[DFT (r2SCAN)] Ni2NpGe2 (space group P4/mmm), +1.5% uniaxial strain along [001]: electronic DOS in a window of about ±0.4 eV centered on the Fermi energy = 1.094 states/eV per atom, spin polarisation near the Fermi level = -6.35 %, maximum spin magnetic moment on a single atom = 3.616 μ_B, E_strain = 1.119 meV/atom, stress along the uniaxial loading direction (positive for tension) = 1.292 GPa
[DFT (r2SCAN)] GaAl2P2As (space group I4mm), +1.5% biaxial strain in the (110) plane: unit-cell parameter a = 3.641 Å, c-axis lattice parameter = 15.71 Å, density ρ = 4.157 g/cm³, average nearest-neighbour interatomic distance = 2.544 Å, minimum first-shell distance around P = 2.537 Å, distance from phosphorus to the furthest atom in its first coordination sphere = 2.610 Å
[MACE-MPA-0 (machine-learned potential)] 2H-CuScO2, +0.75% uniaxial strain along [0001]: E_strain = 0.623 meV/atom, stress along the uniaxial loading direction (positive for tension) = 2.009 GPa
[DFT (PBEsol)] PbTi2N (space group R-3m): C13 = 63.89 GPa, C33 = 216.6 GPa, C44 = 39.12 GPa, Poisson's ratio (Voigt–Reuss–Hill average) = 0.304, longitudinal sound velocity vl (polycrystalline) = 4.910 km s⁻¹, transverse elastic wave velocity in the polycrystal = 2.607 km s⁻¹
[DFT (r2SCAN)] HfLa2MgO6 (space group R3), on the lattice of MgY2HfO6: energy at which optical absorption first reaches 10 per micrometre = 5.448 eV, reflectivity R(λ = 589 nm) = 13.24 %, index of refraction n for 589 nm light = 2.144, extinction coefficient k at 589 nm = 0.000, index of refraction n for 193 nm light = 2.473, extinction coefficient k at 193 nm = 1.096
[N12] AlZr4CN4 (space group Imm2): electronic DOS in a window of about ±0.2 eV centered on the Fermi energy = 0.239 states/eV per atom
[RPA@r2SCAN] Sn3InNi3 (space group Cm) (remark: doubtful: it includes the strain energy of another functional's geometry): formation enthalpy = -0.2 eV atom⁻¹
[DFT (PBEsol)] AlCo3W2 (space group P4/mmm), on the lattice of Ti2Co3Al: magnetization M = 0.6 μ_B/atom
[DFT (r2SCAN)] GaPtMg (space group P63/mmc): calculated energy gap = 0.0 eV
[DFT (r2SCAN)] Sn6CuAu3Ni2 (space group P-31m), +1% biaxial strain in the (0001) plane, other dimensions held (remark: doubtful: the average over energy may be far from the value at the Fermi level itself, and can even change the other way): electronic DOS in a window of about ±0.4 eV centered on the Fermi energy = 0.399 states/eV per atom
[DFT (PBEsol)] C3Si7 (space group Cm), +2.4% biaxial strain in the (001) plane: electronic DOS in a window of about ±0.2 eV centered on the Fermi energy = 0.110 states/eV per atom, E_strain = 12.05 meV/atom, average in-plane stress (tensile positive) = 6.019 GPa
[HSE12s] Ir2Cu2Ag2Ni (space group P1), P1 order with 68% unlike pairs: electronic DOS in a window of about ±0.4 eV centered on the Fermi energy = 0.475 states/eV per atom